Calculated properties

GeTc2O6 in P-31m | r2SCAN | crystal density 6.80 g/cc | formation energy ΔE_cp relative to the most competing phases 56 meV atom⁻¹ | cohesive energy 5.38 eV per atom
scandia (Sc₂O₃) in R-3, no spin | r2SCAN+U | crystal density 3.84 g/cc; vs measured: Sc2O3 (cubic, Ia-3): density = 3.86 g/cm³ (293 K)